First-principles data

Calculations on Li3AgF6 (lithium silver fluoride) in #146 with r2SCAN (remark: doubtful: a missing or small moment may come from starting with too little spin, or none) yield a density of electronic states g(E) within roughly 0.2 eV on either side of the Fermi level of 1.027 states/eV per atom.
Calculations on Ba2HfNbO6 in Fm-3m (+3% biaxial strain in the (111) plane, other dimensions held) with PET-OMAD-S (machine-learned potential) yield an E(ε) − E(0) of 28.58 meV per atom and a ⟨σ∥⟩ (tension positive) of 10.24 GPa.
Calculations on RbMgCrBr6 in P312 with M08-HX yield a theoretical band gap Eg of 5.53 eV.
Calculations on CS2 in #64 ((001) plane strained biaxially by -2.4%) with rVV10 yield a theoretical band gap Eg of 2.65 eV.
Calculations on BaMn2Sn2 in I4/mmm with WC yield a net spin moment of 0.00 μB/atom.
Calculations on La2BiTe in Cmme with BEEF-vdW yield a density of electronic states g(E) within roughly 0.4 eV on either side of the Fermi level of 0.715 states/eV per atom.
Calculations on Sc2AuIn8 intermetallic in #123 with PBEsol yield a density of electronic states g(E) within roughly 0.4 eV on either side of the Fermi level of 0.437 states/eV per atom.
Calculations on SiC in #156 (ε_[1-100] = -2%, uniaxial) with HSE06+BSE yield a reflectance (589 nm) of 21.01 % and a refractive index n (λ = 589 nm) of 2.692. In the lab, unstrained SiC (wurtzite, P63mc) shows a refractive index of 2.648 (at 589.5 nm).
Calculations on ZrAu2Al intermetallic in #194 with PBEsol yield a density of electronic states g(E) within roughly 0.2 eV on either side of the Fermi level of 0.490 states/eV per atom.
Calculations on ordered GeSe0.5Te0.5 in #8 with LDA yield a harmonic average of the effective mass of holes over crystal directions of 0.058 m0.
Calculations on BaSrCa2P2O in I4mm with PBEsol yield a bulk modulus B0 of 57 GPa.
Calculations on Rb2KCrI6 in P-3m1 with r2SCAN yield a net spin moment of 0.30 μB/atom.
With PBEsol, we obtain for Al5N2PAs2 in #160 (R3m atomic arrangement with 10% mixed pairs) a formation energy from the elements of -0.51 eV per atom.
Calculations on Y4AuCd intermetallic in #123 with PBEsol yield a wavenumber of the lowest-lying optical phonon at the Brillouin zone centre (negative if imaginary) of 52.47 cm^-1.
Calculations on rhombohedral perovskite LaAlO3 (shear strain of +3% between the [0001] and [11-20] directions) with PBEsol yield a harmonic average of the effective mass of holes over crystal directions of 1.393 m0, a median optical transition energy of 8.852 eV, an E(ε) − E(0) of 2.663 meV per atom and a τ of 2.782 GPa.
Calculations on LaPdGa intermetallic in #187 with PET-OMAD-S (machine-learned potential) (remark: doubtful: it relaxed to a cell whose proportions differ from the given one's by over 8%) yield a wavenumber of the lowest-lying optical phonon at the Brillouin zone centre (negative if imaginary) of 88.32 cm^-1.